[DFT (r2SCAN)] V_O–N complex near the a-Al2O3/a-InGaZn4O7 interface, a-InGaZn4O7 side of interface 1, d = 6.4 Å (remark: one site in one model; a metastable level in HSE06; the glass itself may hold the carrier; includes a wider rearrangement of the stack; the same calculation in HSE06 missed its lab check): (+3/+2) charge transition level above the a-InGaZn4O7 VBM = 0.41 eV